DFT results

formula  symmetry  system  theory  result
GaSBr  -  atomically thin sheet  PW91  EA 5.00 eV
cubic Zr<sub>4</sub>CN<sub>3</sub>  Pm-3m  at 7.5 GPa  revPBE  volume 12.1 Å³ per atom